| formula | symmetry | method | remark | result |
|---|---|---|---|---|
| Zr4CrAlN2 | P-6m2 | DFT (PBEsol) | doubtful | density of states N(E) averaged over approximately E_F ± 0.2 eV 1.240 states/eV per atom |
| Heusler ScPt2Al | - | DFT-LDA | - | density of states N(E) averaged over approximately E_F ± 0.2 eV 0.449 states/eV per atom; average v_F 7.208 10⁵ m/s |